{"formula": "Ba2Pd4Sn3", "sg": "Cmce", "xc": "r²SCAN", "resistivity–mean free path product along the worst axis [×10⁻¹⁶ Ω m²]": 29.7}
{"formula": "Sr2CaGa2Ge2", "sg": "Immm", "xc": "r²SCAN", "resistivity–mean free path product along the worst axis [×10⁻¹⁶ Ω m²]": 230}
{"formula": "orthorhombic Ba₂In₃Sn₄", "sg": "#64", "xc": "r²SCAN", "resistivity–mean free path product along the worst axis [×10⁻¹⁶ Ω m²]": 49.3}
{"formula": "tetragonal HfGa₂Ge", "sg": "#139", "xc": "r²SCAN", "resistivity–mean free path product along the worst axis [×10⁻¹⁶ Ω m²]": 9.82}
{"formula": "hexagonal TiBi", "sg": "#194", "xc": "r²SCAN", "resistivity–mean free path product along the worst axis [×10⁻¹⁶ Ω m²]": 54.2}
{"formula": "triclinic InSnSe₃", "sg": "#2", "xc": "r²SCAN+rVV10", "resistivity–mean free path product along the worst axis [×10⁻¹⁶ Ω m²]": 121}
{"formula": "orthorhombic TiMoAuAl", "sg": "#47", "xc": "r²SCAN", "resistivity–mean free path product along the worst axis [×10⁻¹⁶ Ω m²]": 20.8}
{"formula": "orthorhombic Sc₃PdGa₂AlGe₂", "sg": "#38", "xc": "r²SCAN", "resistivity–mean free path product along the worst axis [×10⁻¹⁶ Ω m²]": 28.3}
{"formula": "tetragonal ZrNi₂Ga₂", "sg": "#129", "xc": "r²SCAN", "resistivity–mean free path product along the worst axis [×10⁻¹⁶ Ω m²]": 32.1, "current spin polarisation P [%]": 15}
{"formula": "monoclinic Cu₅O₄(PO₄)₂", "sg": "#14", "xc": "r²SCAN", "resistivity–mean free path product along the worst axis [×10⁻¹⁶ Ω m²]": 891, "current spin polarisation P [%]": 97}
{"formula": "Sr3MgIn", "sg": "Cmcm", "xc": "r²SCAN", "resistivity–mean free path product along the worst axis [×10⁻¹⁶ Ω m²]": 37.5}
{"formula": "Sc3Zr2In3", "sg": "Immm", "xc": "r²SCAN", "resistivity–mean free path product along the worst axis [×10⁻¹⁶ Ω m²]": 44.0}
{"formula": "Zr5GaSb3", "sg": "P63/mcm", "xc": "r²SCAN", "resistivity–mean free path product along the worst axis [×10⁻¹⁶ Ω m²]": 40.9}
{"formula": "Nb4Au", "sg": "Fmmm", "xc": "r²SCAN", "resistivity–mean free path product along the worst axis [×10⁻¹⁶ Ω m²]": 18.2}
{"formula": "BaMg2PdZn", "sg": "P4/mmm", "xc": "r²SCAN", "resistivity–mean free path product along the worst axis [×10⁻¹⁶ Ω m²]": 21.0, "current spin polarisation P [%]": 18}
{"formula": "orthorhombic SrNi₂Ga₂", "sg": "#70", "xc": "r²SCAN", "resistivity–mean free path product along the worst axis [×10⁻¹⁶ Ω m²]": 22.5}
{"formula": "Mg5Zn2Ga5", "sg": "C2/m", "xc": "r²SCAN", "resistivity–mean free path product along the worst axis [×10⁻¹⁶ Ω m²]": 12.3}
{"formula": "rhombohedral Ce₂Ir₃Cu", "sg": "#166", "xc": "r²SCAN", "resistivity–mean free path product along the worst axis [×10⁻¹⁶ Ω m²]": 19.0}
{"formula": "SrAg4Al4", "sg": "I4/m", "xc": "r²SCAN", "resistivity–mean free path product along the worst axis [×10⁻¹⁶ Ω m²]": 42.9}
{"formula": "monoclinic Sr₃Au₄Al₂", "sg": "#12", "xc": "r²SCAN", "resistivity–mean free path product along the worst axis [×10⁻¹⁶ Ω m²]": 33.0}
{"formula": "orthorhombic Zr₂Ni₅Ir", "sg": "#55", "xc": "r²SCAN", "resistivity–mean free path product along the worst axis [×10⁻¹⁶ Ω m²]": 23.1}
{"formula": "orthorhombic Sn₃BiAs₄", "sg": "#65", "xc": "r²SCAN+rVV10", "resistivity–mean free path product along the worst axis [×10⁻¹⁶ Ω m²]": 13.2}
{"formula": "tetragonal Ca₂InSnN", "sg": "#123", "xc": "r²SCAN", "resistivity–mean free path product along the worst axis [×10⁻¹⁶ Ω m²]": 27.2}
{"formula": "SrCuMnSe3", "sg": "P21/m", "xc": "r²SCAN", "resistivity–mean free path product along the worst axis [×10⁻¹⁶ Ω m²]": 83.8, "current spin polarisation P [%]": 86}